First-principles data

An O atom (bonded to 1 In, 1 Ga and 1 Zn at 1.81 to 2.14 Å) in amorphous InGaZnO4 of low density (5.24 g/cm³) (defect-free, quenched sample 7) was studied in LAK on r2SCAN geometries (remark: such values missed their lab check; a learned potential made the glass), where its ¹⁷O quadrupole coupling C_Q (eQV_zz/h) equals 3.28 MHz.